DFT results

Crystal; Symmetry; Functional; Result
Pd₇AgAu₄; P1̄, #2; r2SCAN; "electron occupation of the 4d subshell per palladium atom 9.4; DOS-weighted average of E − E_F over occupied Pd 4d states -2.03 eV; electron occupation of the 4d subshell per silver atom 9.8; DOS-weighted average of E − E_F over occupied Ag 4d states -4.03 eV; electron occupation of the 5d subshell per gold atom 9.7; DOS-weighted average of E − E_F over occupied Au 5d states -3.91 eV"
Sr₅AuZn₄; P4/mmm, #123; r2SCAN; "electron occupation of the 5d subshell per gold atom 9.9; DOS-weighted average of E − E_F over occupied Au 5d states -4.48 eV; electron occupation of the 3d subshell per zinc atom 10; DOS-weighted average of E − E_F over occupied Zn 3d states -7.20 eV"
β-bismuth ferrite; Pnma, #62; r2SCAN+U; "electron occupation of the 2p subshell per oxygen atom 5.1; normalized first moment of the occupied O 2p projected density of states about the VBM -2.92 eV"
beta-protactinium trihydride; -; r2SCAN; "electron occupation of the 6d subshell per protactinium atom 2.6; DOS-weighted average of E − E_F over occupied Pa 6d states -4.60 eV; electron occupation of the 5f subshell per protactinium atom 1.8; DOS-weighted average of E − E_F over occupied Pa 5f states -1.21 eV; electron occupation of the 1s subshell per hydrogen atom 1.0; DOS-weighted average of E − E_F over occupied H 1s states -5.22 eV"
YScAgGa; F4̄3m, #216; r2SCAN; "electron occupation of the 4s subshell per gallium atom 1.3; DOS-weighted average of E − E_F over occupied Ga 4s states -6.41 eV; electron occupation of the 4p subshell per gallium atom 2.8; DOS-weighted average of E − E_F over occupied Ga 4p states -1.96 eV"
La2Pd8P; Amm2; r2SCAN; "electron occupation of the 3p subshell per phosphorus atom 3.5; DOS-weighted average of E − E_F over occupied P 3p states -4.71 eV"
MnBO₃; P1̄, #2; r2SCAN+U; "electron occupation of the 3d subshell per manganese atom 4.9; normalized first moment of the occupied Mn 3d projected density of states about the VBM -4.15 eV; electron occupation of the 2p subshell per boron atom 1.0; normalized first moment of the occupied B 2p projected density of states about the VBM -6.20 eV; electron occupation of the 2p subshell per oxygen atom 5.0; normalized first moment of the occupied O 2p projected density of states about the VBM -4.59 eV"
Li₄CrVTe₂O₁₂; P1, #1; r2SCAN; "electron occupation of the 3d subshell per chromium atom 4.1; normalized first moment of the occupied Cr 3d projected density of states about the VBM -2.17 eV; electron occupation of the 3d subshell per vanadium atom 2.9; normalized first moment of the occupied V 3d projected density of states about the VBM -5.23 eV; electron occupation of the 5s subshell per tellurium atom 0.7; normalized first moment of the occupied Te 5s projected density of states about the VBM -10.81 eV"
ZrCoGa; P6̄2m, #189; r2SCAN; "electron occupation of the 4p subshell per gallium atom 2.4; DOS-weighted average of E − E_F over occupied Ga 4p states -2.80 eV"
ScMgIn; P6₃/mmc, #194; r2SCAN; "electron occupation of the 3d subshell per scandium atom 2.1; DOS-weighted average of E − E_F over occupied Sc 3d states -1.54 eV; electron occupation of the 5s subshell per indium atom 1.4; DOS-weighted average of E − E_F over occupied In 5s states -5.97 eV; electron occupation of the 5p subshell per indium atom 3.1; DOS-weighted average of E − E_F over occupied In 5p states -2.24 eV"
SiBrCl; Cc, #9; r2SCAN+rVV10; "electron occupation of the 3p subshell per silicon atom 2.3; electron occupation of the 4p subshell per bromine atom 5.3; normalized first moment of the occupied Br 4p projected density of states about the VBM -2.71 eV; electron occupation of the 3p subshell per chlorine atom 5.4; normalized first moment of the occupied Cl 3p projected density of states about the VBM -3.51 eV"
AuGeTe₂; Pmm2, #25; r2SCAN+rVV10; "electron occupation of the 5d subshell per gold atom 9.6; DOS-weighted average of E − E_F over occupied Au 5d states -4.47 eV; electron occupation of the 4s subshell per germanium atom 1.8; DOS-weighted average of E − E_F over occupied Ge 4s states -7.92 eV; electron occupation of the 4p subshell per germanium atom 2.3; electron occupation of the 5s subshell per tellurium atom 1.8"
Cd(NH₃)₂Cl₂ (diamminecadmium chloride); C2/m, #12; r2SCAN+rVV10; "electron occupation of the 4d subshell per cadmium atom 10; normalized first moment of the occupied Cd 4d projected density of states about the VBM -6.33 eV; electron occupation of the 2p subshell per nitrogen atom 4.4; normalized first moment of the occupied N 2p projected density of states about the VBM -4.94 eV; electron occupation of the 1s subshell per hydrogen atom 0.4; normalized first moment of the occupied H 1s projected density of states about the VBM -6.16 eV"
C₁₂H₁₁N₂O₈V; P2₁/m, #11; r2SCAN+rVV10; "electron occupation of the 2p subshell per carbon atom 2.6; normalized first moment of the occupied C 2p projected density of states about the VBM -5.33 eV; electron occupation of the 2p subshell per oxygen atom 4.7; normalized first moment of the occupied O 2p projected density of states about the VBM -3.35 eV"
CoGe₃; Cmce, #64; r2SCAN; "electron occupation of the 3d subshell per cobalt atom 8.0; DOS-weighted average of E − E_F over occupied Co 3d states -2.21 eV; electron occupation of the 4s subshell per germanium atom 1.4; DOS-weighted average of E − E_F over occupied Ge 4s states -8.90 eV; electron occupation of the 4p subshell per germanium atom 2.6; DOS-weighted average of E − E_F over occupied Ge 4p states -4.37 eV"
Sc3SeBr4Cl3; P3m1; r2SCAN+rVV10; "electron occupation of the 3d subshell per scandium atom 1.6; electron occupation of the 4p subshell per selenium atom 4.6; normalized first moment of the occupied Se 4p projected density of states about the VBM -0.67 eV; electron occupation of the 4p subshell per bromine atom 5.4; normalized first moment of the occupied Br 4p projected density of states about the VBM -1.79 eV; electron occupation of the 3p subshell per chlorine atom 5.4"